First-principles data

Sc<sub>6</sub>Ge<sub>2</sub>BiSe<sub>3</sub> (space group C2/m, #12) | r²SCAN | Sc–Ge nearest-neighbor distance: 2.69 Å | Sc–Se nearest-neighbor distance: 2.72 Å | Sc–Bi nearest-neighbor distance: 2.88 Å
KNa<sub>2</sub>Cl<sub>3</sub> (space group P-3m1, #164) | r²SCAN | Na–Cl nearest-neighbor distance: 2.84 Å | K–Cl nearest-neighbor distance: 3.08 Å
Y<sub>8</sub>Bi<sub>3</sub>SbTe<sub>4</sub> (space group R-3m, #166) | r²SCAN+rVV10 | Y–Sb nearest-neighbor distance: 3.05 Å | Y–Bi nearest-neighbor distance: 3.09 Å | Y–Te nearest-neighbor distance: 3.11 Å
TmCuAl (space group P-62m, #189) | r²SCAN | Cu–Al nearest-neighbor distance: 2.56 Å | Tm–Cu nearest-neighbor distance: 2.87 Å
C<sub>15</sub>H<sub>15</sub>IN<sub>2</sub>O<sub>4</sub> (space group Cc, #9) | r²SCAN+rVV10 | H–O nearest-neighbor distance: 0.98 Å | H–N nearest-neighbor distance: 1.03 Å | C–H nearest-neighbor distance: 1.08 Å | C–O nearest-neighbor distance: 1.25 Å | C–N nearest-neighbor distance: 1.29 Å | C–C nearest-neighbor distance: 1.38 Å
RbLiUCl5 (space group C2/c) | r²SCAN+U | Li–Cl nearest-neighbor distance: 2.38 Å | U–Cl nearest-neighbor distance: 2.77 Å | Rb–Cl nearest-neighbor distance: 3.24 Å
Hf<sub>2</sub>RhGa<sub>3</sub> (space group P6<sub>3</sub>/mmc, #194) | r²SCAN | Rh–Ga nearest-neighbor distance: 2.54 Å | Ga–Ga nearest-neighbor distance: 2.60 Å | Hf–Ga nearest-neighbor distance: 2.85 Å
Ba4Tc3O10 (space group I4/mmm) | r²SCAN | Tc–O nearest-neighbor distance: 2.01 Å | Ba–O nearest-neighbor distance: 2.71 Å
BaLaSb<sub>2</sub>Te<sub>6</sub> (space group P2<sub>1</sub>/c, #14) | r²SCAN+rVV10 | Sb–Te nearest-neighbor distance: 2.87 Å | Te–Te nearest-neighbor distance: 2.92 Å | La–Te nearest-neighbor distance: 3.25 Å | Ba–Te nearest-neighbor distance: 3.45 Å
La<sub>2</sub>Ir<sub>3</sub>ZnAl<sub>4</sub> (space group P-4m2, #115) | r²SCAN | Ir–Al nearest-neighbor distance: 2.52 Å | Zn–Al nearest-neighbor distance: 2.52 Å | La–Ir nearest-neighbor distance: 3.23 Å
GdZnSn<sub>2</sub> (space group P4/nmm, #129) | r²SCAN | Zn–Sn nearest-neighbor distance: 2.79 Å | Sn–Sn nearest-neighbor distance: 3.08 Å | Gd–Sn nearest-neighbor distance: 3.16 Å
Pu<sub>2</sub>F<sub>5</sub> (space group C2/c, #15) | r²SCAN | Pu–F nearest-neighbor distance: 2.41 Å
MgPdAgIn (space group F-43m, #216) | r²SCAN | Mg–Ag nearest-neighbor distance: 2.84 Å | Mg–Pd nearest-neighbor distance: 2.84 Å | Pd–In nearest-neighbor distance: 2.84 Å
ScTi<sub>2</sub>AlC (space group P4/mmm, #123) | r²SCAN | Ti–C nearest-neighbor distance: 2.10 Å | Sc–C nearest-neighbor distance: 2.20 Å | Sc–Al nearest-neighbor distance: 2.98 Å
C12H8CdN8 (space group C2/c) | r²SCAN+rVV10 | C–H nearest-neighbor distance: 1.08 Å | N–N nearest-neighbor distance: 1.15 Å | C–N nearest-neighbor distance: 1.33 Å | C–C nearest-neighbor distance: 1.36 Å | Cd–N nearest-neighbor distance: 2.36 Å
L10 Ni<sub>2</sub>FeGa (space group I4/mmm, #139) | r²SCAN | Ni–Fe nearest-neighbor distance: 2.49 Å | Ni–Ga nearest-neighbor distance: 2.49 Å
AuSbO<sub>4</sub> (space group Cc, #9) | r²SCAN | Sb–O nearest-neighbor distance: 1.91 Å | Au–O nearest-neighbor distance: 1.96 Å
V5W7 (space group C2/m) | r²SCAN | V–V nearest-neighbor distance: 2.63 Å | V–W nearest-neighbor distance: 2.65 Å
Ca2CoRu3Ge4 (space group P-4m2) | r²SCAN | Co–Ge nearest-neighbor distance: 2.39 Å | Ru–Ge nearest-neighbor distance: 2.39 Å | Ca–Ge nearest-neighbor distance: 3.22 Å
LaNiRuGa<sub>2</sub> (space group I-4m2, #119) | r²SCAN | Ni–Ga nearest-neighbor distance: 2.42 Å | Ru–Ga nearest-neighbor distance: 2.42 Å | La–Ga nearest-neighbor distance: 3.29 Å
Cs<sub>3</sub>Er<sub>2</sub>YS<sub>6</sub> (space group C2/m, #12) | r²SCAN+rVV10 | Er–S nearest-neighbor distance: 2.74 Å | Y–S nearest-neighbor distance: 2.76 Å | Cs–S nearest-neighbor distance: 3.44 Å
Sc<sub>2</sub>PdCu (space group Fm-3m, #225) | r²SCAN | Sc–Cu nearest-neighbor distance: 2.83 Å | Sc–Pd nearest-neighbor distance: 2.83 Å
LaCrOSe<sub>2</sub> (space group C2/m, #12) | r²SCAN | Cr–O nearest-neighbor distance: 1.99 Å | La–O nearest-neighbor distance: 2.39 Å | Cr–Se nearest-neighbor distance: 2.55 Å
Rb<sub>2</sub>PrUS<sub>4</sub> (space group P2/m, #10) | r²SCAN+rVV10 | U–S nearest-neighbor distance: 2.84 Å | Pr–S nearest-neighbor distance: 2.88 Å | Rb–S nearest-neighbor distance: 3.31 Å